Calculated properties

formula, space group, system, theory, remark, result
CrTi3Te6, No. 148, -, PET-OMat-S (machine-learned potential), -, volume 24.8 Å³ per atom
Bi4SiSe8, No. 216, -, DFT-r2SCAN, -, mean electron mass 0.25 electron masses
ordered Hf0.5Ti0.5Te2, No. 12, -, DFT (LDA), -, density of states within about 0.2 eV of the Fermi level 0.397 states/eV per atom
C8H5ClAs4, No. 2, -, r²SCAN+D3(BJ), -, energy of formation 0.30 eV per atom
CsNa2TaSe4, I-42m, on the lattice of CsNa2VSe4, DD-PBE0, -, calculated band gap 3.40 eV
In2Se, No. 58, at a pressure of 8 GPa, DFT-r2SCAN, -, longest distance from Se to its first shell of neighbours 3.007 Å; change in volume -15.69 %
Bi2TeO6, Cmce, +2% uniaxial strain along [010], MACE-MPA-0 (machine-learned potential), -, volume 14.3 Å³ per atom
Mo4W2Nb, No. 12, uniaxially strained by +0.8% along [001], DFT-PBEsol, -, volume 15.8 Å³ per atom
Ag7Cu, C2/m, -, EAM (force field), -, shear modulus (Hill average) 30.85 GPa; Young's modulus (Hill average) 84.62 GPa; energy relative to the P4/mmm structure 5.85 meV/atom; Poisson's ratio (Hill average) 0.371; longitudinal speed of sound in a polycrystal 3.822 km/s; transverse speed of sound in a polycrystal 1.730 km/s
NaGaAsH, P63mc, -, MACE-MPA-0 (machine-learned potential), -, energy of formation -0.37 eV per atom
Cu9NiPt2, No. 65, -, DFT-HSE06, -, density of states within about 0.4 eV of the Fermi level 0.286 states/eV per atom
vacancy-ordered double perovskite Rb2SeBr6, -, -, PET-MAD-S 1.6 (machine-learned potential), -, volume 33.5 Å³ per atom
Ga6NiLi, No. 123, -, DFT-r2SCAN, -, density of states within about 0.2 eV of the Fermi level 0.301 states/eV per atom
AuPdTi, No. 107, uniaxially strained by -2% along [110], DFT-r2SCAN, -, volume 15.9 Å³ per atom
Co7Ge3Si, No. 187, -, SevenNet-l3i5 (machine-learned potential), -, energy of formation -0.22 eV per atom
CsRbNa2SeS, C2, -, DFT-PBEsol, doubtful: it relaxed to a cell whose proportions differ from the given one's by over 8%, volume 30.0 Å³ per atom